Simulation summary

[r2SCAN+rVV10] HfSTe (space group R-3m), at 4 GPa: electronic density of states near the Fermi level (within about 0.2 eV) = 0.198 states/eV per atom
[optB86b-vdW] Sc5Ag4Cd (space group P4/mmm, No. 123): electronic density of states near the Fermi level (within about 0.2 eV) = 0.921 states/eV per atom
[PBEsol] Mn3Co4Pt3 (space group P3m1, No. 156) (remark: doubtful: the run may have ended in a false, metastable or unconverged electronic or spin state): electronic density of states near the Fermi level (within about 0.2 eV) = 1.117 states/eV per atom, spin polarization near the Fermi level = -21.37 %, maximum local spin moment = 1.871 μB
[LDA (VWN)] ZrZnPbAl (space group Pmmm, No. 47), under biaxial strain of -2.4% in the (001) plane: electronic density of states near the Fermi level (within about 0.2 eV) = 0.433 states/eV per atom, average Fermi velocity = 5.685 10⁵ m/s
[vdW-DF2] Hf5Se4 (space group I4/m, No. 87), cell parameters taken from Hf5Te4: electronic density of states near the Fermi level (within about 0.2 eV) = 0.637 states/eV per atom
[v2-sregTM] TiTaNbMo6 (space group P312), -1.5% biaxial strain in the (0001) plane: electronic density of states near the Fermi level (within about 0.2 eV) = 0.642 states/eV per atom
[r²SCAN] Lu2RhCuGe4 (space group Amm2, No. 38), uniaxial [010] strain of -2%: electronic density of states near the Fermi level (within about 0.2 eV) = 0.266 states/eV per atom, E(ε) − E(0) = 2.125 meV atom⁻¹, applied uniaxial stress (σ > 0 for tension) = -1.566 GPa
[r2SCAN+rVV10+SOC] Mg3RuPd2InPb2 (space group Amm2, No. 38): electronic density of states near the Fermi level (within about 0.2 eV) = 0.423 states/eV per atom
[rev-vdW-DF2] TaTi2Se4Te2 (space group P3m1, No. 156), under biaxial strain of -1% in the (0001) plane (remark: doubtful: the average over energy may be far from the value at the Fermi level itself, and can even change the other way): electronic density of states near the Fermi level (within about 0.2 eV) = 0.835 states/eV per atom
[r²SCAN] CuPdSn6 (space group R-3, No. 148): electronic density of states near the Fermi level (within about 0.2 eV) = 0.390 states/eV per atom
[PBEsol] MgHfZrAg (space group P4mm, No. 99): electronic density of states near the Fermi level (within about 0.2 eV) = 0.522 states/eV per atom, average Fermi velocity = 4.230 10⁵ m/s
[HSE06] Ni4SnSi3 (space group Cmm2, No. 35), cell parameters taken from Ni4GeSi3: electronic density of states near the Fermi level (within about 0.2 eV) = 0.218 states/eV per atom
[HISS] In3As2Sb (space group Immm, No. 71), biaxially strained by +3% in the (001) plane, cell otherwise fixed: electronic density of states near the Fermi level (within about 0.2 eV) = 0.481 states/eV per atom, E(ε) − E(0) = 19.04 meV atom⁻¹, mean in-plane normal stress in the tension-positive convention = 3.818 GPa
[r²SCAN] PdInSn (space group P4mm, No. 99), 4 GPa: electronic density of states near the Fermi level (within about 0.2 eV) = 0.381 states/eV per atom
[HSE06] Zr2CdAl (space group P4/mmm, No. 123): electronic density of states near the Fermi level (within about 0.2 eV) = 0.462 states/eV per atom, average Fermi velocity = 6.416 10⁵ m/s
[GAM] In3Al2P5 (space group C2/m, No. 12), under biaxial strain of +1.2% in the (001) plane: electronic density of states near the Fermi level (within about 0.2 eV) = 0.455 states/eV per atom